Calculated properties

Crystal  Space group  Theory  Result
TlCr3O8  C2/m  HSE06  calculated minimum direct band gap 3.28 eV; theoretical density 4.25 g cm⁻³; formation energy ΔEcp relative to the most competing phases 11 meV atom⁻¹
Ba2Zr3VF20  P1  HSE06  calculated minimum direct band gap 3.57 eV
Cs2AgTaS4  Fddd  HSE06  calculated minimum direct band gap 3.64 eV
CaTi2SnO6  Pmn2_1  HSE06  calculated minimum direct band gap 2.17 eV; theoretical density 4.89 g cm⁻³; formation energy ΔEcp relative to the most competing phases 111 meV atom⁻¹